We ran ωB97M-V//ωB97X-D3(BJ) on the gas-phase proton-transfer reaction Zr(NH2)F3 + NH3 → Zr(NH2)2F2 + HF (remark: this method missed its lab check on transition metals' reaction enthalpies) and found that its heat of reaction ΔH at 298 K is 112.5 kJ mol⁻¹, its ΔG of reaction at 100 °C and 1 bar is 115.1 kJ mol⁻¹, its ΔG of reaction at 200 °C and 1 bar is 115.2 kJ mol⁻¹, its ΔG of reaction at 300 °C and 1 bar is 115.0 kJ mol⁻¹ and its ΔG of reaction at 400 °C and 1 bar is 114.5 kJ mol⁻¹.